Computed values

1. Sr2AsI (R-3m, no. 166), +3% strain along the [1-100] axis, no transverse cell relaxation: CHGNet 0.3.0+D3(BJ) (machine-learned potential) lowest optical phonon frequency at Γ (imaginary shown as negative) 57.11 1/cm
2. Zn3Cd2MgSe6 (Cm, no. 8): MACE-MPA-0+D3(BJ) (machine-learned potential) (remark: without LO-TO splitting) highest phonon wavenumber at q = 0 (without LO–TO splitting) 298 1/cm
3. SiC (P3m1, no. 156): PET-OMAD-S (machine-learned potential) lowest optical phonon frequency at Γ (imaginary shown as negative) 160.9 1/cm
4. RhIrTi4 (P4/mmm, no. 123): DFT-PBEsol DOS within ~0.2 eV of E_F 0.420 states/eV per atom, modulus of rigidity (Hill average) 98.31 GPa, Hill Young's modulus E_H 250.9 GPa, elastic constant C11 317.8 GPa, elastic constant C12 126.2 GPa, elastic constant C13 133.8 GPa
5. La2Sb (P4/nmm, no. 129): r²SCAN+SOC DOS within ~0.2 eV of E_F 1.011 states/eV per atom
6. TiZnAg2S2Te2 (Fmm2, no. 42): PET-OMAD-S (machine-learned potential) formation energy -0.44 eV per atom
7. Al3RuCo2 (P4/mmm, no. 123): DFT (r2SCAN) theoretical electronic band gap 0.00 eV
8. NbTaC (Fmmm, no. 69): DFT (r2SCAN) (remark: without LO-TO splitting) highest phonon wavenumber at q = 0 (without LO–TO splitting) 518 1/cm
9. CuLa2LiO2S2 (P-4m2, no. 115), (100) biaxial strain, ε = +1.6%: PBEsol+D3 E_strained − E_unstrained 4.250 meV atom⁻¹, half-trace of the in-plane stress tensor (compression negative) 2.581 GPa
10. Ru3Nb (P6_3/mmc, no. 194): SevenNet-0 (machine-learned potential) average volume per atom 15.0 Å³/atom
11. Ag2POF5 (Imm2): r²SCAN+D3(BJ) (remark: doubtful: it includes the strain energy of another functional's geometry) formation energy -1.90 eV per atom
12. MgSiO3 post-perovskite (Cmcm), +3.38% shear strain between [010] and [100]: DFT-PBEsol E_strained − E_unstrained 2.205 meV atom⁻¹, stress in shear 2.545 GPa
13. NiRh2ScB (P4/mmm, no. 123), (110) biaxial strain, ε = -3%: DFT (r2SCAN) out-of-plane strain ε_⊥ for the (110) orientation 2.794 %
14. Sr2Ge (Fm-3m, no. 225): SevenNet-0 (machine-learned potential) polycrystalline P-wave velocity 3.121 km s⁻¹, isotropic aggregate V_S 1.513 km s⁻¹, Θ_D (elastic) 151.2 K
15. HfY2Mg3 (P4/mmm, no. 123): WC average volume per atom 24.4 Å³/atom
16. Pb2Fe2OS2F2 (I4/mmm), -3% biaxial strain in the (001) plane: BEEF-vdW DOS within ~0.2 eV of E_F 0.381 states/eV per atom, spin polarization ratio near the Fermi energy -44.69 %, maximum local spin moment 3.339 μ_B, E_strained − E_unstrained 16.10 meV atom⁻¹, half-trace of the in-plane stress tensor (compression negative) -4.963 GPa
17. CsCl-type CoSi (Pm-3m, no. 221), uniaxially strained by -0.5% along [001]: DFT (r2SCAN) lowest optical phonon frequency at Γ (imaginary shown as negative) 292.1 1/cm
18. Sn2Ge7Si3 (P3m1, no. 156): SG4 modulus of rigidity (Hill average) 36.38 GPa, Hill Young's modulus E_H 92.34 GPa, elastic constant C11 114.0 GPa, elastic constant C12 47.63 GPa, elastic constant C13 32.48 GPa, elastic constant C33 147.7 GPa
19. Mg2C (Fm-3m, no. 225), (001) biaxial strain, ε = +1.5%: r²SCAN+D4 (remark: without LO-TO splitting) highest phonon wavenumber at q = 0 (without LO–TO splitting) 396 1/cm
20. NbLa2LiO6 (P2_1/c, no. 14), ε_biax = +1% in the (001) plane, all other strains zero: DFT-PBEsol theoretical electronic band gap 3.44 eV
21. InCuNi2 (P4/mmm, no. 123): DFT-PBEsol Θ_D (elastic) 387.0 K
22. PbPdF6 (R-3, no. 148), (0001) biaxial strain, ε = -1%: DFT-PBEsol lowest optical phonon frequency at Γ (imaginary shown as negative) 89.74 1/cm, one-third of the trace of the high-frequency dielectric tensor 3.935, directionally averaged long-wavelength refractive index 1.984
23. ordered MgSe0.5Te0.5 (R-3m, no. 166), uniaxially strained by +0.5% along [1-100]: DFT (r2SCAN) avg. transverse strain ε_T -0.111 %
24. MgP2O6 (P-31m, no. 162), same cell size and shape as MgAs2O6: HSE06+BSE lowest direct exciton binding energy 0.588 eV, first bright exciton energy E_X 5.448 eV, RI at 589 nm (incl. excitons) 1.807; vs measured: unstrained MgP2O6 (amorphous): refractive index 1.4974 (at 546.1 nm)
25. Cd4HgSSe4 (R3m, no. 160), same cell size and shape as HgZn4SSe4: DFT (r2SCAN) theoretical electronic band gap 0.78 eV
26. BaSnF6 (R-3m): PBEsol+D3 theoretical minimum direct band gap 4.891 eV
27. Ga5PAs3Sb (R3m, no. 160), uniaxially strained by +0.75% along [11-20]: DFT-PBEsol length of lattice vector c 49.42 Å, crystal density 5.164 g/cm3, nearest-neighbor distance averaged over all atoms 2.441 Å, shortest As nearest-neighbour distance 2.433 Å, largest As–ligand distance in the first coordination shell 2.471 Å, avg. transverse strain ε_T -0.216 %
28. Ga5CuO8 (F-43m, no. 216): DFT (r2SCAN) DOS within ~0.4 eV of E_F 0.432 states/eV per atom, spin polarization ratio near the Fermi energy -20.34 %, maximum local spin moment 0.102 μ_B
29. Ge7C3 (Imm2, no. 44): SG4 DOS within ~0.2 eV of E_F 0.165 states/eV per atom
30. Nb2Mo3 (R-3m): PET-OMat-S (machine-learned potential) formation energy -0.09 eV per atom
31. GaCuKBO4 (I-4, no. 82): DFT-PBEsol (remark: without LO-TO splitting) highest phonon wavenumber at q = 0 (without LO–TO splitting) 857 1/cm
32. InB3AsSb3 (P3m1, no. 156): DFT-PBEsol lowest optical phonon frequency at Γ (imaginary shown as negative) 15.26 1/cm